Simulation summary

## diamond cubic silicon, substitutional carbon impurity paired with a substitutional gold impurity, charge state +1
r²SCAN results
remark: such values missed their lab check; one k-point can split like atoms by about 0.3 eV; the frozen core may make Si's shifts 10 to 20% too large
initial-state ΔE_B(Si 2p), defective minus perfect crystal, for a single atom 2.5 Å from the defect centre (lower signed value of 2 site types there): 0.56 eV
silicon 2p initial-state chemical shift in binding energy, referenced to the perfect lattice and averaged over the 2 atoms in the higher-valued of 2 distinct sets lying 2.5 Å from the centre of the defect: 0.66 eV
initial-state ΔE_B(Si 2p), defective minus perfect crystal, for a single atom 3.2 Å from the defect centre (lower signed value of 2 site types there): 0.74 eV
silicon 2p initial-state chemical shift in binding energy, referenced to the perfect lattice and averaged over the 2 atoms in the higher-valued of 2 distinct sets lying 3.2 Å from the centre of the defect: 0.84 eV
mean initial-state Si 2p binding energy shift of 5 atoms at 3.8 Å from the defect centre, relative to the pristine crystal: 0.22 eV
mean initial-state Si 2p binding energy shift of 2 atoms at 4.1 Å from the defect centre, relative to the pristine crystal: 0.35 eV